| compound | space group | system | theory | result |
|---|---|---|---|---|
| Hf3C2 | R-3m, #166 | - | r2SCAN | average DOS within approximately ±0.2 eV of the Fermi level 0.471 states/eV per atom |
| AlB3P2As2 | P3m1, #156 | - | OFR2 | average DOS within approximately ±0.2 eV of the Fermi level 0.131 states/eV per atom |
| Fe6PdNi5 | Cmmm, #65 | (010)-oriented surface, 5.3 Å film | PBEsol | average DOS within approximately ±0.2 eV of the Fermi level 0.956 states/eV per atom; spin polarisation of the electronic states near the Fermi level -67.22 %; maximum local spin moment 2.977 Bohr magnetons |
| CoPd | - | slab model of the (0001) surface, about 8 Å thick ({111} on the underlying cubic axes), with Ag for the outermost Pd | rMS-RPBEl | average DOS within approximately ±0.2 eV of the Fermi level 0.676 states/eV per atom; spin polarisation of the electronic states near the Fermi level -54.62 %; maximum local spin moment 1.879 Bohr magnetons |